DFT results

Sc-doped wurtzite AlN with Sc on 8.33% of cation sites, (0001) thin film under -2% biaxial strain, one quasirandom Al$_{44}$Sc$_4$N$_{48}$ supercell / r2SCAN+rVV10 / mass density 3.400 g/cc / effective IR-active phonon frequency for E ⊥ c 689 cm^-1 / ω$_{eff}$,∥ of the polar phonons (∥ c) 621 cm^-1
Pd$_2$Si (P$\bar{6}$2m), randomly distributed O interstitials, defect-to-lattice-site ratio 12.2:100 / DFT (PBEsol) (remark: from only two cells; the lattice partly rebuilt itself on relaxing; a cell changed shape, which a film might not allow) / ρ 8.95 g/cc / relative volume difference from the pristine crystal with the same number of sites (uncertain by 0.5 percentage points or more) 9.8 %